Within DFT (r2SCAN), Mg3 Pt1 Y3 Zn2 (P-62m, #189) is found to have an absorption cross section per unit volume of a small sphere in water from 400 to 700 nm of 28 μm²/μm³ and an absorption cross section per unit volume of a small sphere in water from 700 to 1350 nm of 5.7 μm²/μm³.

Nb2 Ru1 Si2 (P4/mbm, #127) was studied in DFT (r2SCAN) (remark: metallic, and in good metals electrons carry most of the heat), where its Pugh ratio (K/G) equals 1.69, its longitudinal acoustic velocity equals 7.20 km/s, its transverse sound velocity equals 4.14 km/s, its average speed of sound equals 4.59 km/s, its Debye temperature equals 553 K and its lower limit of lattice thermal conductivity equals 1.4 W/(m·K).

Ag2 Sn1 Te3 (Cmc21, #36) was studied in r²SCAN+rVV10, where its Pugh ratio (K/G) equals 3.58, its longitudinal acoustic velocity equals 3.14 km/s, its transverse sound velocity equals 1.41 km/s, its average speed of sound equals 1.59 km/s, its Debye temperature equals 148 K and its lower limit of lattice thermal conductivity equals 0.32 W/(m·K).

Within DFT (r2SCAN), Rh2 Te1 (P-62m, #189) is found to have an absorptive part of the interband relative permittivity at 3 eV of 14 and an absorptive part of the interband relative permittivity at 5 eV of 7.8.